Calculated properties

crystal; space group; system; functional; remark; result
OsAl; Pm-3m, No. 221; freestanding (111) thin film (t = 3.03 nm), 35-atomic-layer slab, Al termination on both surfaces, 300 K, current ∥ [1-21]; RPBE on rescaled r2SCAN geometries; not checked against measurements; "ballistic conductance per unit width at E − EF = -0.2 eV 35.6 G₀/nm; ballistic conductance per unit width at E − EF = -0.1 eV 36.0 G₀/nm; ballistic conductance per unit width at E − EF = +0.1 eV 30.2 G₀/nm; ballistic conductance per unit width at E − EF = +0.2 eV 29.1 G₀/nm"
Ge dangling bond backed by two Si and one Ge near the interface of SiO2 on relaxed Si0.5Ge0.5(001); -; 0.9 Å into the Si0.5Ge0.5 from interface 1, total charge 0, reaction: Ge-H → bare Ge + H in a nearby bond; DFT (r2SCAN); "one path at one site in one model; the same calculation in HSE06 missed its lab check"; forward reaction barrier 2.11 eV